{"formula": "HZO", "sg": "#7", "case": "Ge_Hf defect, M_tot = 1 μ_B at q = -1, M_tot = 0 μ_B at q = -2", "xc": "HSE", "remark": "one charge is never the lowest (negative U); such energies were too low in their lab check", "vertical PL energy, conduction band electron captured by the defect at q = -1 [eV]": 0.76, "vertical defect-to-conduction-band transition energy, initial charge -2 [eV]": 3.30}
{"formula": "monoclinic zirconium dioxide", "sg": "#14", "case": "Ga_Zr defect, M_tot = 3 μ_B at q = +2, M_tot = 2 μ_B at q = +1", "xc": "DD-r²SCAN", "remark": "the same atoms are lower as another defect; such values missed their lab check", "vertical PL energy, conduction band electron captured by the defect at q = +2 [eV]": 4.05}
{"formula": "monoclinic gallium(III) oxide", "case": "V_O–Hf_Ga pair, Ga site: 6-fold O coordination, mean distance 2.00 Å, O site: 3-fold Ga coordination, mean distance 1.87 Å, net moment 1 μB (q = +2) and 0 μB (q = +1), metastable geometry for q = +2", "xc": "HSE", "remark": "one charge is never the lowest (negative U); the pair isn't bound at some charges; the host also self-traps holes; such energies were too low in their lab check", "vertical PL energy, valence band hole captured by the defect at q = +1 [eV]": 0.23, "E_abs for hole photoemission to the valence band from q = +2 (vertical) [eV]": 2.98}
{"formula": "w-aluminum nitride", "case": "V_Al–Si_Al pair, overall spin moment 2 μB when the defect charge is +2, 3 μB when it is +1, metastable arrangement when it is +2", "xc": "HISS", "remark": "may be a broken-symmetry spin state; the spin is unsure; the pair isn't bound at some charges; such values missed their lab check", "vertical PL energy, conduction band electron captured by the defect at q = +2 [eV]": 5.00, "E_abs for hole photoemission to the valence band from q = +2 (vertical) [eV]": 1.61}
{"formula": "monoclinic HfO2", "sg": "P21/c", "case": "C on O's site next to a vacancy of O, on the O site with 3 Hf neighbours at a mean 2.08 Å and the O site with 3 Hf neighbours at a mean 2.08 Å, net spin 1 μB at charge +3 and 0 μB at charge +2, in a metastable form at charge +2", "xc": "DD-r²SCAN", "remark": "it has rearranged away from the named sites; one charge is never the lowest (negative U); such values missed their lab check", "vertical PL energy, conduction band electron captured by the defect at q = +3 [eV]": 2.05, "vertical defect-to-conduction-band transition energy, initial charge +2 [eV]": 4.49}
{"formula": "B1 magnesia", "case": "V_Mg defect, M_tot = 1 μ_B at q = -1, M_tot = 0 μ_B at q = -2", "xc": "HISS", "remark": "such values missed their lab check", "vertical PL energy, conduction band electron captured by the defect at q = -1 [eV]": 4.57, "vertical defect-to-conduction-band transition energy, initial charge -2 [eV]": 7.56, "vertical PL energy, valence band hole captured by the defect at q = -2 [eV]": 0.25, "E_abs for hole photoemission to the valence band from q = -1 (vertical) [eV]": 3.24}
{"formula": "silicon-I", "case": "vanadium interstitial defect complexed with substitutional Au, M_tot = 1 μ_B at q = +1, M_tot = 2 μ_B at q = 0", "xc": "DD-r²SCAN", "remark": "may be a broken-symmetry spin state; such values missed their lab check", "vertical PL energy, conduction band electron captured by the defect at q = +1 [eV]": 0.81, "vertical defect-to-conduction-band transition energy, initial charge 0 [eV]": 0.92, "vertical PL energy, valence band hole captured by the defect at q = 0 [eV]": 0.22, "E_abs for hole photoemission to the valence band from q = +1 (vertical) [eV]": 0.33}
{"formula": "alpha-quartz silicon dioxide", "case": "H_i–P_Si pair, overall spin moment 1 μB when the defect charge is -1, 0 μB when it is -2, metastable arrangement when it is -1", "xc": "HSE", "remark": "one charge is never the lowest (negative U); the pair isn't bound at some charges; such energies were too low in their lab check", "vertical PL energy, conduction band electron captured by the defect at q = -1 [eV]": 1.17, "vertical defect-to-conduction-band transition energy, initial charge -2 [eV]": 4.53, "vertical PL energy, valence band hole captured by the defect at q = -2 [eV]": 3.29, "E_abs for hole photoemission to the valence band from q = -1 (vertical) [eV]": 6.65}
{"formula": "α-aluminum oxide", "sg": "#167", "case": "V_O–N_O pair, M_tot = 1 μ_B at q = 0, M_tot = 0 μ_B at q = -1", "xc": "HSE", "remark": "such energies were too low in their lab check", "vertical PL energy, conduction band electron captured by the defect at q = 0 [eV]": 1.87, "vertical defect-to-conduction-band transition energy, initial charge -1 [eV]": 5.12, "vertical PL energy, valence band hole captured by the defect at q = -1 [eV]": 3.00, "E_abs for hole photoemission to the valence band from q = 0 (vertical) [eV]": 6.24}
{"formula": "cubic diamond (carbon)", "case": "Li_C defect, M_tot = 2 μ_B at q = +1, M_tot = 3 μ_B at q = 0", "xc": "r²SCAN", "remark": "the spin is unsure; such energies were too low in their lab check", "vertical PL energy, conduction band electron captured by the defect at q = +1 [eV]": 3.46, "vertical defect-to-conduction-band transition energy, initial charge 0 [eV]": 4.05, "vertical PL energy, valence band hole captured by the defect at q = 0 [eV]": 0.31, "E_abs for hole photoemission to the valence band from q = +1 (vertical) [eV]": 0.90}
{"formula": "beta-silicon nitride", "sg": "#176", "case": "Tc_Si defect, M_tot = 0 μ_B at q = -1, M_tot = 1 μ_B at q = -2", "xc": "HSE", "remark": "such energies were too low in their lab check", "vertical PL energy, conduction band electron captured by the defect at q = -1 [eV]": 0.29, "vertical defect-to-conduction-band transition energy, initial charge -2 [eV]": 1.98, "vertical PL energy, valence band hole captured by the defect at q = -2 [eV]": 3.78, "E_abs for hole photoemission to the valence band from q = -1 (vertical) [eV]": 5.48}
{"formula": "wurtzite GaN", "sg": "P63mc", "case": "P on N's site next to a vacancy of N, net spin 1 μB at charge +2 and 0 μB at charge +1", "xc": "DD-r²SCAN", "remark": "one charge is never the lowest (negative U); such values missed their lab check", "vertical PL energy, conduction band electron captured by the defect at q = +2 [eV]": 2.14, "E_abs for hole photoemission to the valence band from q = +2 (vertical) [eV]": 1.55}